Simulation summary

Crystal, Case, Method, Remark, "Energy shift of the top of the valence band on doping, with the cores of the host atoms lined up [eV]", Bloch spectral weight of the VB edge [%], Tantalum character of the valence band edge [%], "Shift of the conduction band minimum on doping, referenced to the host atomic cores [eV]", Spectral weight P_Km(k) of the conduction band edge state [%], Ta character at the bottom of the conduction band [%]
SnO2 (P42/mnm) with Ta on 2.08% of the Sn sites (5.7×10²⁰ cm⁻³), "periodic array of neutral dopants, at the undoped r2SCAN lattice, no spin-orbit coupling", LAK on r2SCAN geometries, not checked against measurements, -0.019, 98, 0.0, 0.030, 99, 0.6